HSEsol run on monoclinic ScInN2 (space group C2/m), +2.25% shear deformation between [001] and [010] finished: calculated band gap = 2.53 eV
PBE0@PBE run on tetragonal HfZrS4 (space group I-4m2) finished: calculated band gap = 1.93 eV
MACE-MPA-0 (machine-learned potential) run on cubic zirconium oxide sulfide (space group P213) finished: longitudinal speed of sound in a polycrystal = 6.519 km/s, transverse speed of sound in a polycrystal = 3.243 km/s, elastic Debye temperature = 433.2 K
DFT-PBEsol run on tetragonal C5SiN8 (space group I-4) finished: calculated band gap = 0.83 eV